Computed values

Formula  Symmetry  System  Method  Remark  Result
the aqueous reaction SiHF2(GeH3) + H2O → SiF2(OH)(GeH3) + H2  -  undissociated molecules at 1 mol/L in pure water, no explicit solvent  ωB97M-V/SMD//B3LYP-D4  checked against only a few measurements  Gibbs free energy change for the reaction at 25 °C -95.1 kJ mol⁻¹; Eel(products) − Eel(reactants) -82.9 kJ mol⁻¹
a-Al2O3 with a surface OH coverage of 7.2 per nm²  -  reaction C2H3O2* + H* → AcOH at a full inhibitor layer of acetic acid (bound by AcOH + OH* → C2H3O2* + H2O; 5.4 per nm²), 1.11 nm² cell  ωB97M-V//r2SCAN+rVV10  r2SCAN+rVV10 missed its lab check on layers' densities and losses; one patch of a glass that a learned potential made; other bonds change too; the slab has a lower form  reaction energy to the separated products 1.86 eV; product desorption energy 0.52 eV
LiPt  P-6m2  -  r2SCAN + Boltzmann transport  this method missed its lab check  electron-phonon resistivity at 295 K along [100] 3.30 μΩ cm; electrical resistivity due to phonon scattering at 295 K, current along c 11.4 μΩ cm; average electrical resistivity over crystal directions at 295 K, phonon scattering only 4.32 μΩ cm
interstitial H in amorphous Ga-Zn oxide (Ga:Zn = 2:1)  -  168-atom sample no. 6  DD-PBE0 + transition-state theory with r2SCAN prefactors  a learned potential made the glass; the activation energy is too high, to judge by measurements  log10(D [cm²/s]) (q = +1, T = 100 °C) -18.9; log10(D [cm²/s]) (q = +1, T = 200 °C) -15.1; log10(D [cm²/s]) (q = +1, T = 300 °C) -12.7; log10(D [cm²/s]) (q = +1, T = 400 °C) -11.0
wurtzite AlN with 8.33% Sr and 8.33% Si on the cation sublattice  -  stress-free, one quasi-random Al40Sr4Si4N48 cell, single domain  r2SCAN+rVV10  -  e33 (clamped-ion) -0.46 C m⁻²; e33 − e33^(0), with e33^(0) the clamped-ion term 1.71 C m⁻²; C33 (clamped-ion) 444 GPa
polar orthorhombic (Pca21) HfO2 with uncompensated vacancies on 1.56% of the O sites  -  (111) film at -2% biaxial strain, Hf32O63 cell  DFT-LDA  not checked against measurements  εr^S (static, mean) 20.3; out-of-plane static dielectric constant at fixed strain 21.6; average high-frequency dielectric constant ε∞ 5.37; static relative permittivity εr along the long axis a at constant strain 18.2; ε22^S (static) 22.1; static dielectric constant along the polar c axis at fixed strain 20.4
fcc Ag Σ9[1-10](771)/(-5-57) ATGB  -  -  r²SCAN  this method missed its lab check; a lower structure may exist  grain boundary energy (γgb) 0.467 J/m2; excess volume per unit area 0.29 Å
CCCCC* → CCC* + C2* on Mo(110)  -  -  harmonic transition-state theory on rev-vdW-DF2  this method missed its lab check on barriers  log10(kf/s⁻¹) at 200 °C 7.4; log10(kf/s⁻¹) at 300 °C 8.5; log10(kf/s⁻¹) at 400 °C 9.2; log₁₀(k_−1/s⁻¹), reverse step, per site with θ = 1 for each reacting adsorbate, T = 300 °C 0.7
single gas-phase pair of neutral B and Br atoms  -  lowest electronic state found, classical scattering by the repulsive part of the potential, by centre-of-mass energy  scalar-relativistic CCSD(T)  not checked against measurements  MTCS at 100 eV 2.37 Å²; MTCS at 300 eV 1.25 Å²; MTCS at 1000 eV 0.552 Å²; MTCS at 3000 eV 0.221 Å²
wurtzite AlN with Ca on 8.33% of the cation sites and Ti on 8.33% of the cation sites  -  (0001) film at +3% biaxial strain, one quasi-random Al40Ca4Ti4N48 cell  DFT-LDA  not checked against measurements  c-axis longitudinal acoustic velocity with piezoelectric stiffening 8.99 km s⁻¹
*CH3CHCH2 → *CH2CHCH2 + *H over Rh(211)  -  -  harmonic transition-state theory on optB88-vdW//rev-vdW-DF2  the same calculation in rev-vdW-DF2 missed its lab check on barriers  log10(kf/s⁻¹) at 200 °C 11.3; log10(kf/s⁻¹) at 300 °C 11.6; log10(kf/s⁻¹) at 400 °C 11.7; log₁₀(k_−1/s⁻¹), reverse step, per site with θ = 1 for each reacting adsorbate, T = 300 °C 6.8; log10 of the reactive uptake coefficient per gas-surface collision at T = 300 °C 0.0
Ni2Si  Pnma  antisite disorder, long-range order parameter 0.91, where 1 is ordered and 0 random  LDA on PBEsol geometries  -  g(EF), electronic density of states per atom at the Fermi level 0.47 states/(eV atom); E − E_perfect per atom 0.067 eV atom⁻¹